Computed values

- 3C-SiC (#216), lithium interstitial, at the global minimum of its migration energy profile: HSE06 (remark: not checked against measurements) isotropic elastic dipole in charge state +1 with the Fermi level at the VBM (positive for lattice expansion) 6.7 eV
- diamond cubic Si (#227), iron interstitial, lowest-energy configuration for each charge state: HSE06 elastic dipole P at charge 0, with Pij = P δij (positive for expansion of the host) 0.7 eV
- B2 RuAl, molybdenum substitutional on ruthenium: RPBE (remark: not checked against measurements) triply degenerate eigenvalue of the elastic dipole tensor (> 0 for dilatation of the crystal) 4.7 eV
- rock-salt TiN, manganese substitutional on titanium: RPBE (remark: not checked against measurements) triply degenerate eigenvalue of the elastic dipole tensor (> 0 for dilatation of the crystal) 1.2 eV
- zinc-blende SiGe, argon interstitial, atomically ordered alloy, minimum-energy site along the migration pathway: PBEsol (remark: not checked against measurements) elastic dipole P at charge 0, with Pij = P δij (positive for expansion of the host) 12.9 eV
- fcc Cu, sulfur substitutional: RPBE (remark: the same calculation in PBEsol missed its lab check) triply degenerate eigenvalue of the elastic dipole tensor (> 0 for dilatation of the crystal) 3.1 eV
- B2 NiAl, rhodium substitutional on nickel: r2SCAN (remark: not checked against measurements) triply degenerate eigenvalue of the elastic dipole tensor (> 0 for dilatation of the crystal) 4.1 eV
- diamond-cubic Ge (#227), magnesium interstitial, at the global minimum of its migration energy profile: r2SCAN (remark: this method missed its lab check) isotropic elastic dipole in charge state +2 with the Fermi level at the VBM (positive for lattice expansion) 8.9 eV
- body-centered cubic W, aluminum substitutional: PBEsol (remark: this method missed its lab check) triply degenerate eigenvalue of the elastic dipole tensor (> 0 for dilatation of the crystal) -2.8 eV
- zinc-blende BN, iron substitutional on boron, lowest-energy configuration for each charge state: r2SCAN (remark: not checked against measurements) isotropic elastic dipole in charge state +1 with the Fermi level at the VBM (positive for lattice expansion) 18.7 eV
- fluorite-type CoSi2 (#225), cobalt-on-silicon antisite defect: r2SCAN (remark: not checked against measurements) triply degenerate eigenvalue of the elastic dipole tensor (> 0 for dilatation of the crystal) 0.4 eV
- body-centered cubic Nb, antimony substitutional: PBEsol (remark: this method missed its lab check) triply degenerate eigenvalue of the elastic dipole tensor (> 0 for dilatation of the crystal) 2.7 eV
- zinc-blende GaP, copper interstitial, at the global minimum of its migration energy profile: HSE06 (remark: not checked against measurements) isotropic elastic dipole in charge state +1 with the Fermi level at the VBM (positive for lattice expansion) 5.1 eV
- L12 Al3Sc, iron substitutional on scandium: RPBE (remark: not checked against measurements) triply degenerate eigenvalue of the elastic dipole tensor (> 0 for dilatation of the crystal) -4.7 eV
- MgO (#225), cadmium substitutional on magnesium, lowest-energy configuration for each charge state: DD-r²SCAN (remark: not checked against measurements) elastic dipole P at charge 0, with Pij = P δij (positive for expansion of the host) 9.9 eV
- bcc Ta, tantalum vacancy, at the global minimum of its migration energy profile: PBEsol (remark: this method missed its lab check) triply degenerate eigenvalue of the elastic dipole tensor (> 0 for dilatation of the crystal) -10.0 eV
- body-centered cubic Mo, ruthenium substitutional: PBEsol (remark: this method missed its lab check) triply degenerate eigenvalue of the elastic dipole tensor (> 0 for dilatation of the crystal) -3.2 eV
- fcc Pt, platinum vacancy, at the global minimum of its migration energy profile: RPBE (remark: the same calculation in PBEsol missed its lab check) triply degenerate eigenvalue of the elastic dipole tensor (> 0 for dilatation of the crystal) -9.9 eV
- zinc-blende GaAs (F-43m), Li on Ga's site, in its lowest form at each charge: r2SCAN isotropic elastic dipole in charge state -2 with the Fermi level at the VBM (positive for lattice expansion) -0.1 eV
- cubic InP (#216), silicon substitutional on phosphorus, lowest-energy configuration for each charge state: DD-r²SCAN isotropic elastic dipole in charge state -1 with the Fermi level at the VBM (positive for lattice expansion) 2.0 eV
- fcc Ni, germanium substitutional: PBEsol (remark: the same calculation in RPBE missed its lab check) triply degenerate eigenvalue of the elastic dipole tensor (> 0 for dilatation of the crystal) 3.1 eV
- bixbyite In2O3 (Ia-3), Re on In's site, in its lowest form at each charge: DD-r²SCAN (remark: the supercell may bias an open shell's anisotropy; not checked against measurements) isotropic elastic dipole in charge state +1 with the Fermi level at the VBM (positive for lattice expansion) -4.4 eV
- rock-salt TaC, cadmium substitutional on tantalum: RPBE (remark: not checked against measurements) triply degenerate eigenvalue of the elastic dipole tensor (> 0 for dilatation of the crystal) 9.2 eV
- face-centered cubic Rh, lithium substitutional: PBEsol (remark: this method missed its lab check) triply degenerate eigenvalue of the elastic dipole tensor (> 0 for dilatation of the crystal) -3.4 eV